Calculated properties

When gaseous HfCpCl (name: chloro(cyclopentadienyl)hafnium) is calculated with B2GP-PLYP-D3(BJ)//ωB97X-D3(BJ) (remark: not checked against measurements; a ground state's spin is unsure), the first vertical ionization energy is 6.64 eV, the adiabatic IE is 6.46 eV, the vertical electron affinity is 0.69 eV and the electron affinity (adiabatic) is 0.72 eV.

We ran r2SCAN-D4//ωB97X-D3(BJ) on gaseous SnCl2(py) (name: dichloro(pyridine)tin) (remark: not checked against measurements) and found that its first vertical ionization energy is 8.54 eV, its adiabatic IE is 8.06 eV, its vertical electron affinity is 0.63 eV, its electron affinity (adiabatic) is 1.14 eV and its vertical electron detachment energy of the anion is 1.44 eV.

We ran ωB97M-V//ωB97X-D3(BJ) on gaseous AlH(NMe2) (name: (dimethylamido)hydridoaluminium) (remark: not checked against measurements) and found that its first vertical ionization energy is 7.41 eV, its adiabatic IE is 6.52 eV, its vertical electron affinity is 0.74 eV, its electron affinity (adiabatic) is 1.14 eV and its vertical electron detachment energy of the anion is 1.39 eV.

We ran PBE0-D3(BJ)//ωB97X-D3(BJ) on gaseous BBr (name: boron monobromide) and found that its first vertical ionization energy is 9.70 eV and its adiabatic IE is 9.46 eV.

When gaseous Mg(NH2) (name: amidomagnesium) is calculated with ωB97M-V//ωB97X-D3(BJ) (remark: not checked against measurements), the first vertical ionization energy is 7.04 eV, the adiabatic IE is 6.99 eV, the vertical electron affinity is 1.01 eV, the electron affinity (adiabatic) is 1.08 eV and the vertical electron detachment energy of the anion is 1.09 eV.

When gaseous P(OEt)2 (name: diethoxophosphorus) is calculated with CCSD(T)//ωB97X-D3(BJ) (remark: not checked against measurements), the first vertical ionization energy is 7.33 eV, the adiabatic IE is 6.21 eV, the vertical electron affinity is 0.29 eV, the electron affinity (adiabatic) is 0.62 eV and the vertical electron detachment energy of the anion is 0.89 eV.

We ran B2GP-PLYP-D3(BJ)//ωB97X-D3(BJ) on gaseous W(CO)2(NH3) (name: amminedicarbonyltungsten) (remark: not checked against measurements) and found that its first vertical ionization energy is 6.81 eV, its adiabatic IE is 6.59 eV, its vertical electron affinity is 0.79 eV, its electron affinity (adiabatic) is 0.98 eV and its vertical electron detachment energy of the anion is 1.08 eV.

When gaseous HfMe(NMe2)2 (name: bis(dimethylamido)(methyl)hafnium) is calculated with PBE0-D3(BJ)//ωB97X-D3(BJ) (remark: not checked against measurements), the first vertical ionization energy is 5.78 eV, the adiabatic IE is 5.56 eV, the vertical electron affinity is 0.10 eV, the electron affinity (adiabatic) is 0.12 eV and the vertical electron detachment energy of the anion is 0.22 eV.

We ran CCSD(T)//ωB97X-D3(BJ) on gaseous MoF2(NH2) (name: amidodifluoromolybdenum) (remark: not checked against measurements) and found that its first vertical ionization energy is 8.85 eV, its adiabatic IE is 8.41 eV and its vertical electron affinity is 0.76 eV.

We ran PBE0-D3(BJ)//ωB97X-D3(BJ) on gaseous HfCpF2 (name: (cyclopentadienyl)difluorohafnium) (remark: not checked against measurements) and found that its first vertical ionization energy is 6.88 eV, its adiabatic IE is 6.74 eV, its vertical electron affinity is 0.36 eV, its electron affinity (adiabatic) is 0.43 eV and its vertical electron detachment energy of the anion is 0.48 eV.

We ran CCSD(T)//ωB97X-D3(BJ) on gaseous AsH2(NEtMe) (name: (ethylmethylamino)arsine) (remark: not checked against measurements) and found that its first vertical ionization energy is 8.41 eV.

When gaseous [CuF]2 (name: copper monofluoride dimer) is calculated with B2GP-PLYP-D3(BJ)//ωB97X-D3(BJ) (remark: the double hybrid and the other functionals disagree), the first vertical ionization energy is 9.97 eV.

When gaseous SbCl2(NHMe) (name: dichloro(methylamido)antimony) is calculated with CCSD(T)//ωB97X-D3(BJ) (remark: not checked against measurements), the first vertical ionization energy is 9.54 eV, the electron affinity (adiabatic) is 1.50 eV and the vertical electron detachment energy of the anion is 2.75 eV.

We ran ωB97M-V//ωB97X-D3(BJ) on gaseous ReO2Cl3 (name: trichlorodioxorhenium) (remark: not checked against measurements) and found that its first vertical ionization energy is 11.08 eV, its adiabatic IE is 10.44 eV, its vertical electron affinity is 3.62 eV, its electron affinity (adiabatic) is 4.03 eV and its vertical electron detachment energy of the anion is 4.42 eV.

When gaseous Rh(C2H4) (name: (ethylene)rhodium) is calculated with r2SCAN-D4//ωB97X-D3(BJ) (remark: not checked against measurements), the first vertical ionization energy is 7.21 eV, the adiabatic IE is 7.17 eV, the vertical electron affinity is 0.61 eV, the electron affinity (adiabatic) is 0.66 eV and the vertical electron detachment energy of the anion is 0.64 eV.

We ran ωB97M-V//ωB97X-D3(BJ) on gaseous AsO(OH) (name: hydroxooxoarsenic) (remark: not checked against measurements) and found that its first vertical ionization energy is 10.78 eV, its adiabatic IE is 10.48 eV, its vertical electron affinity is 0.60 eV, its electron affinity (adiabatic) is 0.90 eV and its vertical electron detachment energy of the anion is 1.10 eV.

We ran ωB97M-V//ωB97X-D3(BJ) on gaseous SnF3Cl (name: chlorotrifluorotin) (remark: not checked against measurements) and found that its first vertical ionization energy is 13.25 eV, its adiabatic IE is 12.45 eV, its vertical electron affinity is 1.34 eV, its electron affinity (adiabatic) is 2.52 eV and its vertical electron detachment energy of the anion is 3.93 eV.

We ran r2SCAN-D4//ωB97X-D3(BJ) on gaseous GeF3(OH) (name: trifluoro(hydroxy)germane) (remark: not checked against measurements) and found that its first vertical ionization energy is 13.13 eV, its adiabatic IE is 12.39 eV, its electron affinity (adiabatic) is 1.20 eV and its vertical electron detachment energy of the anion is 3.30 eV.

We ran B2GP-PLYP-D3(BJ)//ωB97X-D3(BJ) on gaseous SiMe(OMe) (name: methoxo(methyl)silicon) (remark: not checked against measurements) and found that its first vertical ionization energy is 8.27 eV and its adiabatic IE is 7.80 eV.

We ran PBE0-D3(BJ)//ωB97X-D3(BJ) on gaseous ZnMe(OMe) (name: methoxo(methyl)zinc) (remark: not checked against measurements) and found that its first vertical ionization energy is 9.33 eV and its adiabatic IE is 8.93 eV.

When gaseous CH2=C=CH2 (name: allene) is calculated with CCSD(T)//ωB97X-D3(BJ), the first vertical ionization energy is 10.31 eV and the adiabatic IE is 9.66 eV.

When gaseous MgCp(SH) (name: (cyclopentadienyl)(sulfanyl)magnesium) is calculated with CCSD(T)//ωB97X-D3(BJ) (remark: not checked against measurements), the first vertical ionization energy is 8.97 eV, the adiabatic IE is 8.69 eV, the electron affinity (adiabatic) is 0.29 eV and the vertical electron detachment energy of the anion is 1.00 eV.

When gaseous GaBr3(thf) (name: tribromo(tetrahydrofuran)gallium) is calculated with ωB97M-V//ωB97X-D3(BJ) (remark: not checked against measurements), the first vertical ionization energy is 10.04 eV, the adiabatic IE is 9.26 eV, the AEA (anion consists of loosely bound fragments) is 1.16 eV and the VDE of the anionic complex of weakly interacting fragments is 3.39 eV.

We ran ωB97M-V//ωB97X-D3(BJ) on gaseous GeF(OH)3 (name: fluorotrihydroxygermane) (remark: not checked against measurements) and found that its first vertical ionization energy is 12.38 eV, its adiabatic IE is 11.38 eV, its electron affinity (adiabatic) is 0.38 eV and its vertical electron detachment energy of the anion is 2.66 eV.

When gaseous PbH3 (name: lead trihydride) is calculated with CCSD(T)//ωB97X-D3(BJ) (remark: not checked against measurements), the first vertical ionization energy is 8.28 eV, the adiabatic IE is 7.46 eV, the vertical electron affinity is 1.60 eV, the electron affinity (adiabatic) is 2.22 eV and the vertical electron detachment energy of the anion is 2.65 eV.

We ran B2GP-PLYP-D3(BJ)//ωB97X-D3(BJ) on gaseous FeF2(CO)4 (name: tetracarbonyldifluoroiron) (remark: not checked against measurements; a ground state's spin is unsure) and found that its first vertical ionization energy is 9.54 eV and its adiabatic IE is 8.42 eV.

We ran r2SCAN-D4//ωB97X-D3(BJ) on gaseous InH3(SMe2) (name: (dimethyl sulfide)trihydridoindium) (remark: not checked against measurements) and found that its first vertical ionization energy is 9.11 eV, its AEA (anion consists of loosely bound fragments) is 0.44 eV and its VDE of the anionic complex of weakly interacting fragments is 3.50 eV.

We ran B2GP-PLYP-D3(BJ)//ωB97X-D3(BJ) on gaseous NC4H8 (name: the neutral radical of the pyrrolidino ligand) (remark: not checked against measurements) and found that its first vertical ionization energy is 9.05 eV, its AIE (cation rearranges) is 5.18 eV, its vertical electron affinity is 0.07 eV and its vertical electron detachment energy of the anion is 0.79 eV.

When gaseous CuCp(C2Me2) (name: (2-butyne)(cyclopentadienyl)copper) is calculated with PBE0-D3(BJ)//ωB97X-D3(BJ) (remark: not checked against measurements), the first vertical ionization energy is 6.90 eV and the adiabatic IE is 6.82 eV.

When gaseous SiOBr (name: bromooxosilicon) is calculated with PBE0-D3(BJ)//ωB97X-D3(BJ) (remark: not checked against measurements), the first vertical ionization energy is 10.06 eV, the vertical electron affinity is 2.57 eV, the electron affinity (adiabatic) is 3.12 eV and the vertical electron detachment energy of the anion is 3.59 eV.

We ran PBE0-D3(BJ)//ωB97X-D3(BJ) on gaseous ZnCl2(PH3) (name: dichloro(phosphine)zinc) (remark: not checked against measurements) and found that its first vertical ionization energy is 10.02 eV, its AEA (anion consists of loosely bound fragments) is 0.86 eV and its VDE of the anionic complex of weakly interacting fragments is 2.56 eV.

We ran ωB97M-V//ωB97X-D3(BJ) on gaseous LuCl2 (name: lutetium dichloride) (remark: not checked against measurements) and found that its first vertical ionization energy is 7.07 eV, its adiabatic IE is 6.95 eV, its vertical electron affinity is 1.64 eV, its electron affinity (adiabatic) is 1.83 eV and its vertical electron detachment energy of the anion is 1.95 eV.